Calculated properties

C₈H₈DyNO₉(110) (P1̄), O-terminated, with 3 H beneath, from the bulk band edges | HSE (remark: 4f levels left out) | ionization potential: 6.79 eV
Ge5Si11 (Cm), (112) surface, ending in Ge3Si5 over Ge2Si6, from the bulk band edges | r²SCAN | ionization potential: 4.90 eV
BaSF (C2/m), (11-2) surface, ending in F over BaS, from the bulk band edges | HSE | ionization potential: 4.83 eV
Ba2P6O17 (P21), (001) surface, ending in half a plane of O over O, half a plane of P, O, O, half a plane of O and O, from the bulk band edges | r²SCAN | ionization potential: 8.66 eV
CuWO₄ (copper tungstate) (P1̄), (221) surface, terminated by a half-occupied layer of O, with a half-occupied layer of O and CuO beneath, from the bulk band edges | r²SCAN | ionization potential: 7.56 eV
Bi₂MnCrO₆(110) (P1), O-terminated, with O and O beneath, from the bulk band edges | r²SCAN+U | ionization potential: 4.54 eV
BaTa₂O₆ (barium metatantalate) (Pbam), (110) surface, terminated by a half-occupied layer of Ba, with O beneath, from the bulk band edges | r²SCAN | ionization potential: 4.67 eV
strontium carbide-II(111̄) (C2/c), Sr-terminated, with C beneath, from the bulk band edges | r²SCAN | ionization potential: 3.82 eV
chalcopyrite MgSnAs2 (I-42d), (101) surface, ending in half a plane of As over Mg, As and Sn, from the bulk band edges | r²SCAN+rVV10 | ionization potential: 4.75 eV
GdBiO₄(010) (C2/c), terminated by 2 O, with Gd beneath, from the bulk band edges | r²SCAN | ionization potential: 7.77 eV
Sr₃BiP(100) (Pnma), terminated by 2 Sr, with Bi beneath, from the bulk band edges | r²SCAN+rVV10 | ionization potential: 2.52 eV
double perovskite Ca₂CrSbO₆(001), terminated by 2 O, with CrSb beneath, from the bulk band edges | r²SCAN+U | ionization potential: 5.61 eV
La₃WO₇(001) (P2₁/m), terminated by a half-occupied layer of O, with O and O beneath, from the bulk band edges | r²SCAN+U | ionization potential: 3.78 eV
Ag₂MgGeO₄(001) (I4̄), terminated by a half-occupied layer of AgMg, with 2 O beneath, from the bulk band edges | HSE | ionization potential: 7.12 eV
CrVO4-type VPO4 (Cmcm), (112) surface, ending in O over O, from the bulk band edges | HSE | ionization potential: 7.61 eV
spinel MgRh2O4 (Fd-3m), (111) surface, ending in half a plane of Rh over Mg, from the bulk band edges | r²SCAN | ionization potential: 3.86 eV
RbMnF₄·H₂O(101̄) (C2/c), H-terminated, with HO beneath, from the bulk band edges | r²SCAN+U | ionization potential: 6.45 eV
CuSiF₆·4H₂O(001) (P2₁/c), FH₂-terminated, with FO beneath, from the bulk band edges | HSE | ionization potential: 8.36 eV
Ba3SrIrO6 (R-3c), (10-11) surface, ending in Ba over O, from the bulk band edges | r²SCAN | ionization potential: 2.91 eV
SrSc2Se4 (Pnma), (101) surface, ending in Se over ScSe, from the bulk band edges | r²SCAN+rVV10 | ionization potential: 5.70 eV
Sn6SiO8 (F-43m), (100) surface, ending in 2 O over 4 Sn, from the bulk band edges | HSE | ionization potential: 6.18 eV
C2H6N4O4PRb (Fdd2), (110) surface, ending in H over O (out of O2H2), N, C (out of CH), H, H (out of CH), H, ON, OH2 (out of O2H2), 2 N and O, from the bulk band edges | HSE | ionization potential: 7.56 eV
chalcopyrite copper aluminum diselenide(110), CuAlSe₂-terminated, with CuAlSe₂ beneath, from the bulk band edges | HSE | ionization potential: 5.98 eV
diopside (calcium magnesium metasilicate), (001) surface, terminated by a half-occupied layer of O, with O beneath, from the bulk band edges | HSE | ionization potential: 8.32 eV